First-principles data

- (01$\bar{1}$2) surface of α-AlF$_3$ at its hexacoordinate site, ligand transfer F* + B(CH3)3 → CH3* + BF(CH3)2, which hands CH3 to a top Al atom (originally bonded to 6 F), cell area 1.92 nm²: r2SCAN+rVV10 zero-point energy contribution to the adsorption energy prior to reaction 0.08 eV, ΔE$_{ZPE}$ for the reaction, from isolated reactants to isolated products -0.01 eV
- In-Ga-O in the amorphous phase (In:Ga at. ratio 1:1), Ga atom (bonded to 4 O; 3.83 Å from the defect) at an O vacancy (charge 0; the missing O was bonded to 3 Ga; nearest metals Ga at 1.5 Å, Ga at 1.6 Å, Ga at 2.4 Å, In at 3.4 Å and Ga at 3.4 Å): LAK on r2SCAN geometries (remark: such values missed their lab check; a learned potential made the glass) gallium-71 quadrupolar coupling C_Q 13.6 MHz
- aqueous speciation reaction [Bi(C$_2$H$_5$O$_7$P$_2$)(H$_2$O)$_4$] + H$_2$O = [Bi(C$_2$H$_5$O$_7$P$_2$)(OH)(H$_2$O)$_4$]^- + H^+, ligand, in any protonation state: 1-hydroxyethane-1,1-diphosphonate: PBE0-D3(BJ)/SMD//B3LYP-D4 with 12 explicit outer waters (remark: the same calculation in ωB97M-V/SMD missed its lab check; the method's mean absolute error on like measurements is 2.2 log units) pK_a at 25 °C 6.0
- reaction 1/2 [Cu(iPr-amd)]2(g) + 1/2 [Al(N(CH3)2)3]2(g) → Cu(s) + Al(N(CH3)2)2(iPr-amd)(g) + CH3NCH2(g) + 1/2 H2(g), iPr-amd: N,N'-diisopropylacetamidinate: rev-vdW-DF2 (remark: this method missed its lab check, putting depositions too far uphill) ΔE$_{elec}$ of reaction 0.48 eV, reaction free energy at 200 °C with each gas at 1 bar -1.05 eV, reaction free energy at 300 °C with each gas at 1 bar -1.33 eV, reaction free energy at 400 °C with each gas at 1 bar -1.60 eV
- Ga$_2$O$_3$ in the amorphous state, O atom (bonded to 3 Ga; 2.68 Å from the defect) at an O vacancy (charge +2; the missing O was bonded to 3 Ga; nearest metals Ga at 2.1 Å, Ga at 2.2 Å, Ga at 3.0 Å, Ga at 3.1 Å and Ga at 3.3 Å): r²SCAN (remark: such values missed their lab check; a learned potential made the glass) ¹⁷O C_Q 6.50 MHz, η (EFG) 0.47
- SiC (space group P63mc), interstitial Li at the C core of the basal 30° Shockley partial, 4H polytype, Burgers vector 1/3⟨1-100⟩, line along ⟨11-20⟩, glide plane (0001), core structure: glide set, with its core atoms paired along the line, one defect per 12.3 Å of line: HSE06 on r2SCAN geometries (remark: the same calculation in r2SCAN missed its lab check in Si) defect–dislocation interaction energy, attraction counted as positive, Fermi energy 0.46 eV above the valence band edge 0.50 eV, defect–dislocation interaction energy, attraction counted as positive, Fermi energy 2.39 eV above the valence band edge 1.91 eV
- ZrO$_2$ in the tetragonal P42/nmc phase with S at an anion-site fraction of 3.12%, Zr$_{32}$O$_{62}$S$_2$ supercell, zero stress: r2SCAN+rVV10 (remark: this method missed its lab check; the tetragonal cell is distorted, and is tetragonal only on average) relative energy with respect to the ferroelectric Pca2_1 phase 38.6 meV per formula unit
- amorphous Si$_3$N$_4$ surface with F and NH densities of 4.3 and 4.3 nm⁻², respectively, C atom (bonded to H, N and C; one of 2 alike) of intact adsorbed pyridine, 0.86 nm⁻² coverage: r2SCAN ΔSCF on r2SCAN+rVV10 geometries (remark: its lab check passed, but had no case like this; one small patch, and a learned potential made the glass; the surface is metastable, as it has a lower form; less sure, as electrons probably drifted into a level that the hole pulls down) binding energy E$_b$ of the carbon 1s level with respect to the vacuum level of the surface without adsorbates (calibrated to one measured line) 291.82 eV